Calculated properties

Q: What does r2SCAN+D3(BJ) give for PNBrCl (space group Cm) (2 + 2 superlattice)?
A: The heat of formation is -0.68 eV atom⁻¹.

Task: estimate the DFT-PBEsol result for TaMoCr2C2 (space group Pm).
Answer: heat of formation -0.25 eV atom⁻¹

Q: What does DFT-r2SCAN give for MoWCr10 (space group Pmma) (periodic 2/2 multilayer) (remark: doubtful: a missing or small moment may come from starting with too little spin, or none)?
A: The heat of formation is 0.29 eV atom⁻¹.

Task: estimate the optB88-vdW result for SrCaRh2O2 (space group Pmmm) (periodic 2/2 multilayer) (remark: doubtful: it includes the strain energy of another functional's geometry).
Answer: heat of formation -1.54 eV atom⁻¹